Calculated properties

Pt2Cu3 (space group P42/m), (110) surface, 8.2 Å film / LDA (VWN) (remark: doubtful: it includes the strain energy of another functional's geometry) / E_surf 2.39 J m-2
monoclinic W3Mo2S6Se4 (space group Cm, monoclinic), isolated sheet, 2-layer / HISS / electron effective mass m* 0.34 m_e